Calculated properties

| Crystal | Symmetry | System | Method | Remark | Result |
|---|---|---|---|---|---|
| c-indium(III) oxide | - | O<sub>i</sub> defect, ground-state configuration in each charge state | DD-r2SCAN | the supercell may bias an open shell's anisotropy; not checked against measurements | lowest (most negative or least positive) strain derivative of the formation energy among defect orientations, (001) biaxial tension, charge state +1, Fermi level at the valence band maximum -126 meV/%; upper bound over defect orientations of the formation energy change per unit tensile biaxial strain in the (001) plane, charge +1, Fermi level at VBM -68 meV/%; dE_f/dε for uniaxial stress ∥ [110] (ε > 0 in tension, q = +1, E<sub>F</sub> = E<sub>VBM</sub>, min. over orientations) -79 meV/%; maximum strain derivative of the defect formation energy over orientations, uniaxial tension along [110], charge state +1, Fermi level at the VBM -8 meV/% |
| ordered Hf<sub>0.5</sub>Zr<sub>0.5</sub>O<sub>2</sub> | Pc | Ti<sub>Hf</sub> defect, atomically ordered alloy, global-minimum geometry for each charge state q | DD-r2SCAN | the supercell may bias an open shell's anisotropy; not checked against measurements | dE_f/dε_∥ ((001) biaxial strain, tension positive, charge state -1, E<sub>F</sub> = E<sub>VBM</sub>) 32 meV/%; dE_f/dε (uniaxial stress ∥ [100], tensile ε > 0, q = -1, E<sub>F</sub> = E<sub>VBM</sub>) 35 meV/% |
| α-aluminum oxide | R-3c | Au<sub>Al</sub> defect, ground-state configuration in each charge state | r2SCAN meta-GGA | the supercell may bias an open shell's anisotropy; not checked against measurements | slope of the defect formation energy versus biaxial strain in the (001) plane (tensile positive) for charge state 0 -303 meV/%; ∂E<sub>form</sub>/∂ε for [100] uniaxial loading with free lateral relaxation, tensile strain positive, charge 0 -107 meV/% |
| monoclinic hafnia | P2<sub>1</sub>/c | (Ti<sub>Hf</sub> + F<sub>O</sub>) complex, ground-state configuration in each charge state | DD-r2SCAN | the supercell may bias an open shell's anisotropy; not checked against measurements | slope of the defect formation energy versus biaxial strain in the (001) plane (tensile positive) for charge state 0 41 meV/%; ∂E<sub>form</sub>/∂ε for [100] uniaxial loading with free lateral relaxation, tensile strain positive, charge 0 -3 meV/% |
| hexagonal lanthana | P-3m1 | Ni<sub>La</sub> defect, ground-state configuration in each charge state | HSE06 hybrid DFT | the supercell may bias an open shell's anisotropy; not checked against measurements | dE_f/dε_∥ ((001) biaxial strain, tension positive, charge state -1, E<sub>F</sub> = E<sub>VBM</sub>) 101 meV/%; dE_f/dε for uniaxial stress ∥ [100] (ε > 0 in tension, q = -1, E<sub>F</sub> = E<sub>VBM</sub>, min. over orientations) 4 meV/%; maximum strain derivative of the defect formation energy over orientations, uniaxial tension along [100], charge state -1, Fermi level at the VBM 34 meV/% |
| monoclinic ZrO2 | P21/c | vacancy of O next to a vacancy of O, in its lowest form at each charge | HSE06 hybrid DFT | the supercell may bias an open shell's anisotropy; not checked against measurements | dE_f/dε_∥ ((001) biaxial strain, tension positive, charge state +1, E<sub>F</sub> = E<sub>VBM</sub>) 48 meV/%; dE_f/dε (uniaxial stress ∥ [100], tensile ε > 0, q = +1, E<sub>F</sub> = E<sub>VBM</sub>) 35 meV/% |
| IGZO | P2/m | Zn<sub>Ga</sub> defect, ordered cation arrangement, most stable geometry at each charge q | HSEsol | the supercell may bias an open shell's anisotropy; not checked against measurements | slope of the defect formation energy versus biaxial strain in the (001) plane (tensile positive) for charge state 0 -48 meV/%; ∂E<sub>form</sub>/∂ε for [100] uniaxial loading with free lateral relaxation, tensile strain positive, charge 0 -15 meV/% |
| monoclinic gallium(III) oxide | - | (O<sub>i</sub> + Ti<sub>Ga</sub>) complex, ground-state configuration in each charge state | HSE06 hybrid DFT | the pair may not be bound; the supercell may bias an open shell's anisotropy; not checked against measurements | dE_f/dε_∥ ((001) biaxial strain, tension positive, charge state +2, E<sub>F</sub> = E<sub>VBM</sub>) -130 meV/%; dE_f/dε (uniaxial stress ∥ [100], tensile ε > 0, q = +2, E<sub>F</sub> = E<sub>VBM</sub>) -1 meV/% |
| low quartz (silica) | - | Y<sub>Si</sub> defect, ground-state configuration in each charge state | HSEsol | the supercell may bias an open shell's anisotropy; not checked against measurements | slope of the defect formation energy versus biaxial strain in the (001) plane (tensile positive) for charge state 0 -97 meV/%; strain sensitivity of the defect formation energy under [100] uniaxial tensile stress, signed minimum over orientations (q = 0) -104 meV/%; strain derivative of the defect formation energy for uniaxial stress along [100] (tensile strain positive), charge state 0, maximum over defect orientations 37 meV/% |
| cubic yttria | - | (V<sub>Y</sub> + V<sub>O</sub>) complex, ground-state configuration in each charge state | r2SCAN meta-GGA | the supercell may bias an open shell's anisotropy; not checked against measurements | lowest (most negative or least positive) strain derivative of the formation energy among defect orientations, (001) biaxial tension, charge state -2, Fermi level at the valence band maximum -103 meV/%; upper bound over defect orientations of the formation energy change per unit tensile biaxial strain in the (001) plane, charge -2, Fermi level at VBM -70 meV/%; dE_f/dε for uniaxial stress ∥ [110] (ε > 0 in tension, q = -2, E<sub>F</sub> = E<sub>VBM</sub>, min. over orientations) -79 meV/%; maximum strain derivative of the defect formation energy over orientations, uniaxial tension along [110], charge state -2, Fermi level at the VBM 9 meV/% |
| HfSiO4 | I41/amd | vacancy of Si, in its lowest form at each charge | r2SCAN meta-GGA | the supercell may bias an open shell's anisotropy; not checked against measurements | dE_f/dε_∥ ((001) biaxial strain, tension positive, charge state -1, E<sub>F</sub> = E<sub>VBM</sub>) -103 meV/%; dE_f/dε for uniaxial stress ∥ [100] (ε > 0 in tension, q = -1, E<sub>F</sub> = E<sub>VBM</sub>, min. over orientations) -55 meV/%; maximum strain derivative of the defect formation energy over orientations, uniaxial tension along [100], charge state -1, Fermi level at the VBM -43 meV/% |
| beta-silicon nitride | - | Mg<sub>Si</sub> defect, ground-state configuration in each charge state | HSE06 hybrid DFT | the supercell may bias an open shell's anisotropy; not checked against measurements | slope of the defect formation energy versus biaxial strain in the (001) plane (tensile positive) for charge state 0 -270 meV/%; strain sensitivity of the defect formation energy under [100] uniaxial tensile stress, signed minimum over orientations (q = 0) -161 meV/%; strain derivative of the defect formation energy for uniaxial stress along [100] (tensile strain positive), charge state 0, maximum over defect orientations -12 meV/% |
| cuprite copper(I) oxide | - | N<sub>O</sub> defect, ground-state configuration in each charge state | DD-r2SCAN | the supercell may bias an open shell's anisotropy; not checked against measurements | minimum dE_f/dε over defect orientations for biaxial tensile strain in the (001) plane, charge state 0 -26 meV/%; (dE_f/dε_∥)_max over orientations, (001) biaxial strain, tension positive, q = 0 20 meV/%; strain sensitivity of the defect formation energy under [110] uniaxial tensile stress, signed minimum over orientations (q = 0) -7 meV/%; strain derivative of the defect formation energy for uniaxial stress along [110] (tensile strain positive), charge state 0, maximum over defect orientations 7 meV/% |
| magnesium oxide | - | Cr<sub>Mg</sub> defect, ground-state configuration in each charge state | r2SCAN meta-GGA | the supercell may bias an open shell's anisotropy; not checked against measurements | minimum dE_f/dε over defect orientations for biaxial tensile strain in the (001) plane, charge state 0 -82 meV/%; (dE_f/dε_∥)_max over orientations, (001) biaxial strain, tension positive, q = 0 36 meV/%; strain sensitivity of the defect formation energy under [110] uniaxial tensile stress, signed minimum over orientations (q = 0) -39 meV/%; strain derivative of the defect formation energy for uniaxial stress along [110] (tensile strain positive), charge state 0, maximum over defect orientations 17 meV/% |